First-principles data

[GGA-PBEsol] orthorhombic MnFe2 (Fmmm), biaxially strained by +1.6% in the (001) plane: a = 2.804 angstrom, cell length b = 3.976 angstrom, cell length c = 11.76 angstrom, theoretical density = 8.439 g/cc, average nearest-neighbor distance = 2.405 angstrom, smallest first-neighbour distance of manganese = 2.405 angstrom
[HSE06] monoclinic Ba2MnP2O8 (C2/m), biaxially strained by +0.8% in the (001) plane: a = 12.30 angstrom, cell length b = 5.334 angstrom, cell length c = 6.864 angstrom, theoretical density = 3.968 g/cc, average nearest-neighbor distance = 1.759 angstrom, smallest first-neighbour distance of oxygen = 1.524 angstrom
[r²SCAN] tetragonal La2HfRh4Ge3 (P-4m2): a = 4.203 angstrom, cell length c = 10.86 angstrom, theoretical density = 9.398 g/cc, average nearest-neighbor distance = 2.670 angstrom
[r²SCAN] Ce2N2Cl5 (Cmmm), at 4 GPa: a = 8.175 angstrom, cell length b = 13.37 angstrom, cell length c = 3.964 angstrom, theoretical density = 3.722 g/cc, average nearest-neighbor distance = 2.414 angstrom, smallest first-neighbour distance of cerium = 1.982 angstrom
[r²SCAN] NiAs-type aluminum arsenide, uniaxial [0001] strain of -1%: a = 3.770 angstrom, cell length c = 5.843 angstrom, theoretical density = 4.705 g/cc, average nearest-neighbor distance = 2.621 angstrom, smallest first-neighbour distance of aluminum = 2.621 angstrom, d_max from Al to its first coordination shell = 2.621 angstrom [experimental value: unstrained AlAs (F-43m): density 3.7 g/cm³]
[HSE06+D3] monoclinic HfSnS4 (C2/m), biaxially strained by -1.5% in the (100) plane: a = 13.66 angstrom, cell length b = 3.568 angstrom, cell length c = 6.255 angstrom, theoretical density = 5.166 g/cc, average nearest-neighbor distance = 2.522 angstrom, smallest first-neighbour distance of tin = 2.525 angstrom
[GGA-PBEsol] monoclinic Si2CO6 (C2): a = 7.570 angstrom, cell length b = 4.842 angstrom, cell length c = 5.092 angstrom, theoretical density = 2.922 g/cc, average nearest-neighbor distance = 1.488 angstrom, ∠(a, c) of the conventional cell = 91.17 deg
[r²SCAN] TiNb2TaC4 (P2/m): a = 5.439 angstrom, cell length b = 3.142 angstrom, cell length c = 5.449 angstrom, theoretical density = 8.755 g/cc, average nearest-neighbor distance = 2.212 angstrom, ∠(a, c) of the conventional cell = 109.5 deg
[r²SCAN] Ta4Pd (I4/m): a = 7.179 angstrom, cell length c = 3.381 angstrom, theoretical density = 15.82 g/cc, average nearest-neighbor distance = 2.815 angstrom, smallest first-neighbour distance of tantalum = 2.807 angstrom, d_max from Ta to its first coordination shell = 3.381 angstrom
[r²SCAN] Nb4W2CoNi (R-3m): a = 4.480 angstrom, cell length c = 21.92 angstrom, theoretical density = 11.21 g/cc, average nearest-neighbor distance = 2.733 angstrom, smallest first-neighbour distance of nickel = 2.748 angstrom, d_max from Ni to its first coordination shell = 2.756 angstrom
[r²SCAN] tetragonal CaCoNiSi2 (P4_2/mmc): a = 3.907 angstrom, cell length c = 9.783 angstrom, theoretical density = 4.756 g/cc, average nearest-neighbor distance = 2.429 angstrom
[rVV10] tetragonal Ca2CrO3Br (P4/nmm) (remark: not the ground state): a = 3.873 angstrom, cell length c = 14.61 angstrom, theoretical density = 3.939 g/cc, average nearest-neighbor distance = 2.201 angstrom